crystal  space group  theory  zone efficiency of a planar lens at 633 nm [%]
In6WO12  R-3  Meep, on r²SCAN with the gap of HSE06  36
Zn$_2$BeTe$_3$  Cc, monoclinic  Meep, on r²SCAN with the gap of HSE06  80